{"formula": "TiO2(001) (anatase, hydroxylated, terminal OH at 4.7 nm⁻²)", "case": "Si atom (in C6H19N2Si, which has no bond to the surface; bonded to 2 N and 2 C) of reacted SiMe2(NMe2)2 (turned into C6H19N2Si (with H from the slab, with no bond to the surface)), at a coverage of 0.78/nm²", "xc": "HSE06 ΔSCF on r2SCAN+rVV10 geometries", "remark": "its lab check passed, but had no case like this; the real surface's full reconstruction is left out; other products may be lower", "Si 2p3/2 BE (vs. E_vac of the adsorbate-free surface, one-point calibration to experiment) [eV]": 107.51}
{"formula": "a-SiO2 functionalized with OH at 4.1 groups/nm²", "case": "Si atom (in a molecule with no bond to the surface; bonded to 3 Cl and Si; one of 2 alike) of intact adsorbed Si2Cl6, at a coverage of 0.69/nm²", "xc": "PBEsol ΔSCF on r2SCAN+rVV10 geometries", "remark": "its lab check passed, but had no case like this; one small patch, and a learned potential made the glass; the surface is metastable, as it has a lower form", "Si 2p3/2 BE (vs. E_vac of the adsorbate-free surface, one-point calibration to experiment) [eV]": 108.45, "Si 2p3/2 binding energy shift relative to the substrate peak [eV]": -0.14}
{"formula": "p(2×2) asymmetric-dimer reconstruction of clean Si(100)", "case": "surface Si atom (bonded to H and 3 Si; 0.3 Å below the adsorbate-free surface's top heavy atom) beside reacted MeSH (split into CH3S (on Si) and H (on Si)), at a coverage of 0.85/nm²", "xc": "PBEsol ΔSCF on r2SCAN+rVV10 geometries", "remark": "its lab check passed, but had no case like this; other products may be lower", "Si 2p3/2 BE (vs. E_vac of the adsorbate-free surface, one-point calibration to experiment) [eV]": 104.42, "Si 2p3/2 binding energy shift relative to the substrate peak [eV]": 0.08}
{"formula": "bare NiSi (010) substrate (Pnma axes, b < a, c)", "case": "surface Si atom (bonded to 4 Ni and Si, and to C of the adsorbate; 0.1 Å above the adsorbate-free surface's top heavy atom) beside intact adsorbed CF, at a coverage of 0.89/nm²", "xc": "PBEsol ΔSCF on r2SCAN+rVV10 geometries", "remark": "its lab check passed, but had no case like this; the thin slab distorts; the surface is metastable, as it has a lower form; a bond of the surface opens", "Si 2p3/2 binding energy (referenced to the Fermi level, calibrated to one measured line) [eV]": 99.43, "Si 2p3/2 binding energy shift relative to the substrate peak [eV]": -0.33}
{"formula": "(0001) surface of β-Si3N4 with NH2 and NH coverages of 6.0 and 6.0 nm⁻²", "case": "surface Si atom (bonded to 3 N, and to O of the adsorbate; 1.4 Å below the adsorbate-free surface's top heavy atom) beside reacted atomic O (turned into H2NO (with NH2 from the slab, on Si)), at a coverage of 0.67/nm²", "xc": "HSE06 ΔSCF on r2SCAN+rVV10 geometries", "remark": "its lab check passed, but had no case like this; other products may be lower", "Si 2p3/2 BE (vs. E_vac of the adsorbate-free surface, one-point calibration to experiment) [eV]": 105.07, "Si 2p3/2 binding energy shift relative to the substrate peak [eV]": 0.40}
{"formula": "pristine Ru(0001)", "case": "Si atom (bonded to 4 Cl) of intact adsorbed SiCl4, at a coverage of 0.99/nm²", "xc": "r2SCAN ΔSCF on r2SCAN+rVV10 geometries", "remark": "its lab check passed, but had no case like this; at best metastable, as a reacted form is lower", "Si 2p3/2 binding energy (referenced to the Fermi level, calibrated to one measured line) [eV]": 103.34}
{"formula": "bare, unpassivated (0001) surface of the α polymorph of Al2O3", "case": "Si atom (in C4H12NSi; bonded to 2 H and N, and to O of the surface) of reacted SiH3(NEt2) (split into C4H12NSi (on Al and O) and H (on Al)), at a coverage of 0.73/nm²", "xc": "PBEsol ΔSCF on r2SCAN+rVV10 geometries", "remark": "its lab check passed, but had no case like this; other products may be lower", "Si 2p3/2 BE (vs. E_vac of the adsorbate-free surface, one-point calibration to experiment) [eV]": 106.86}
{"formula": "bare CoSi2(111), ending in a Si-Co-Si trilayer", "case": "surface Si atom (bonded to 3 Co and 3 Si, and to Cl of the adsorbate; level with the adsorbate-free surface's top heavy atom) beside reacted Si2Cl6 (split into Cl5Si2 (on Co) and Cl (on Co and Si)), coverage 0.91 per nm²", "xc": "PBEsol ΔSCF on r2SCAN+rVV10 geometries", "remark": "its lab check passed, but had no case like this; other products may be lower", "Si 2p3/2 binding energy (referenced to the Fermi level, calibrated to one measured line) [eV]": 99.77, "Si 2p3/2 binding energy shift relative to the substrate peak [eV]": 0.19}